When MoRuAl (P-6m2) is calculated with OFR2, the average volume per atom is 14.4 A^3/atom. When Hf3Ge2 (P4/mbm, no. 127) is calculated with PET-OMAD-S (machine-learned potential), the average volume per atom is 18.4 A^3/atom. When SnMg2F6 (P-62m) is calculated with GGA-PBEsol, the average volume per atom is 13.5 A^3/atom. When Pb2ZrTiO6 (Fm-3m) is calculated with r²SCAN, the average volume per atom is 13.3 A^3/atom. When Al2CdC (P63/mmc, no. 194) is calculated with MACE-MPA-0 (machine-learned potential), the average volume per atom is 14.7 A^3/atom. We ran GGA-PBEsol on ScHg2CuSe4 (Cm, no. 8) and found that its average volume per atom is 26.1 A^3/atom. We ran r2SCAN+rVV10 on ZrHf4Se8Te2 (P3m1, no. 156) (under 6 GPa pressure) and found that its average volume per atom is 23.3 A^3/atom. We ran BLYP on Pt2Ge3 (P-3m1) and found that its average volume per atom is 20.0 A^3/atom.